Calculated properties

Within PBE, a neutral nickel-on-hafnium antisite defect (Ni_{Hf}) (site 1 of 2) in Hf4Ni4Si3Ge [P-43m, #215] (24-atom cell) (remark: doubtful: the moment doesn't fit the electron count, so bands are partly filled on this k-mesh) is found to have a total spin magnetic moment of the cell of 2.414 Bohr magnetons and a largest local spin magnetic moment μ_spin of 0.884 Bohr magnetons.

Within HSE06@PBE, the (10-11) surface of CaAl2Si2-type BaCd2As2 [P-3m1] (13.9 Å film) is found to have an IP of 4.64 eV.